Computed values

We ran PBE+D3(BJ) on monoclinic Pt2SSe2Te (Pm, no. 6) and found that its shortest Pt–X distance (X in the first shell) is 2.393 Å and its longest center-to-vertex distance in the Pt coordination polyhedron is 2.678 Å.
When monoclinic HfPtSe2Te2 (Pm, no. 6) is calculated with PBE+D3(BJ), the shortest Pt–X distance (X in the first shell) is 2.606 Å and the longest center-to-vertex distance in the Pt coordination polyhedron is 2.779 Å.